Calculated properties

Task: estimate the dielectric-dependent r2SCAN hybrid on r2SCAN geometries result for S substituting for N at a c-type threading screw dislocation (TSD) in gallium nitride [P63mc, hexagonal] ([0001] Burgers vector, [0001] line, energetically preferred core among those found, defect–defect distance along the line 10.4 Å) (remark: the same calculation in r2SCAN missed its lab check in Si).
Answer: segregation energy to the dislocation for charge state +1, sign chosen so that positive means attraction 1.88 eV

Task: estimate the ωB97M(2)//PBE0-D3(BJ) result for the gas-phase reaction GeBr2 → GeBr + Br.
Answer: bond strength as the dissociation enthalpy at T = 298 K 332.6 kJ/mol

Task: estimate the HSE06 on r2SCAN geometries result for an O atom (bonded to 2 In and 1 Ga; 3.05 Å from the defect) at interstitial H (charge -1; as H on metal; nearest metals In at 1.7 Å, In at 3.1 Å, In at 3.3 Å, Ga at 3.6 Å and Zn at 3.7 Å) in amorphous InGaZnO_x (In/Ga/Zn molar ratio 3/1/2) (remark: such values missed their lab check; a learned potential made the glass; usually not the lowest form at this charge).
Answer: ¹⁷O quadrupole coupling C_Q (eQV_zz/h) 5.47 MHz

Q: What does r2SCAN on r2SCAN+rVV10 geometries give for a free-standing HfO2 slab (parent phase: polar orthorhombic Pca21, orientation: (011), cation layers: 16) (without surface passivation, polar axis along [001], surfaces designated by the film's polarization as cut) (remark: not checked against measurements; the film left that phase as it relaxed, and what it became depends on the search; the phase may yet survive in DFT; a lower form may have been missed)?
A: The slab energy in excess of the bulk crystal divided by the total area of both surfaces is 1.759 J m-2, the ΔE_tot w.r.t. the bulk P21/c phase is 316.5 meV per cation and the ΔE_vac (P+ surface minus P− surface) is 0.00 eV.